Calculated properties

Within transition-state theory on r2SCAN+rVV10, the reaction O-H* + Ru(EtCp)2 → O-Ru(EtCp)* + EtCpH (Ru(EtCp)2 = bis(ethylcyclopentadienyl)ruthenium) at a full inhibitor layer of (dimethylamino)trimethylsilane (bound by SiMe3(NMe2) + H* → SiC3H9* + C2H7N; 2.0 per nm²) on β-Si3N4(0001) with 6.0 OH and 6.0 NH per nm² (1.50 nm² cell, gas at 10 Pa) (remark: not checked against measurements; an unconfirmed saddle; the slab has a lower form; with estimated vibrations) is found to have an Arrhenius parameter Ea for the rate constant from the adsorbed state at 250 °C of 3.38 eV, a log₁₀ of the Arrhenius prefactor for the surface reaction starting from the adsorbed state, in s⁻¹, at 250 °C of 13.2, a lg(k/s⁻¹) for the reaction starting from the adsorbed state, 250 °C of -19.4, a log10 of the backward rate constant (s⁻¹) at 250 °C of 10.8 and a decadic logarithm of the reaction probability per incident molecule at 250 °C of -32.5.